Computed values

KYb(CO3)2 [C2/c]; r²SCAN; m*_h,b 1.4 m₀; hole effective mass at 14 degrees from the direction perpendicular to the bc plane 2.5 m₀; m_h at 14° to [001] 23 m₀
Cs3LaTm2Te6 [C2/m]; r2SCAN+rVV10; a-axis hole mass m_h,a 0.44 m₀; m*_h,b 0.45 m₀; hole effective mass perpendicular to the ab plane 3.0 m₀
ordered LiCdSb0.5P0.5 [R3m]; r²SCAN; valence-band hole effective mass within the ab plane 0.22 m₀; c-axis hole effective mass 1.1 m₀
C2H2BClF3N [P-1]; r2SCAN+rVV10; a-axis hole mass m_h,a 3.8 m₀; effective hole mass 15° away from the [011] direction 47 m₀
Na2Mg2FeH8 [Pbam]; r²SCAN; m*_h,b 11 m₀; c-axis hole effective mass 13 m₀; a-axis hole mass m_h,a 16 m₀
C13H8F2O [C2/c]; r2SCAN+rVV10; m*_h,b 26 m₀; c-axis hole effective mass 26 m₀
KLaP2S6 [P21/c]; r²SCAN; m_h at 2° to [001] 2.6 m₀; m*_h,b 4.1 m₀; hole effective mass at 2 degrees from the direction perpendicular to the bc plane 8.1 m₀
YInSe3 [R3m]; r2SCAN+rVV10; valence-band hole effective mass within the ab plane 0.67 m₀; c-axis hole effective mass 5.1 m₀
Na3Y(CO3)3 [Ama2]; r²SCAN; a-axis hole mass m_h,a 2.0 m₀; c-axis hole effective mass 5.3 m₀; m*_h,b 7.2 m₀
Ca2CeHfP4 [P2/m]; r²SCAN; m*_h,b 0.56 m₀; hole mass 8° off the a-axis 0.61 m₀; effective hole mass along a direction tilted 8° from the normal to the a–b plane 1.1 m₀
AlAm3O6 [Cmc21]; r²SCAN; a-axis hole mass m_h,a 2.2 m₀; m*_h,b 4.2 m₀; c-axis hole effective mass 6.3 m₀
C12H14O2 [P-1]; r2SCAN+rVV10; hole effective mass at 28 degrees from the direction perpendicular to the bc plane 3.0 m₀; effective hole mass 19° away from the [01−1] direction 7.7 m₀; effective hole mass 9° away from the [1−1−1] direction 48 m₀
RbCoFe2Br8 [P1]; r2SCAN+U+rVV10; effective mass of holes in the [1−10] direction 3.3 m₀; effective mass of holes in the [110] direction 35 m₀
CsHgPuS3 [Cmcm]; r2SCAN+rVV10; c-axis hole effective mass 1.3 m₀; a-axis hole mass m_h,a 4.8 m₀
BaLu2O4 [Cmcm]; r²SCAN; c-axis hole effective mass 2.3 m₀; a-axis hole mass m_h,a 4.8 m₀; m*_h,b 19 m₀
La6Al2SiSe14 [P3]; r2SCAN+rVV10; valence-band hole effective mass within the ab plane 1.6 m₀; c-axis hole effective mass 0.36 m₀